Formula; Space group; Method; ⟨dNN⟩ (Ag site, 4-fold coordination) [Å]
Ag2I4Sr; C2/m; r²SCAN; 2.875
AgH2K; C2/m; PBEsol; 1.894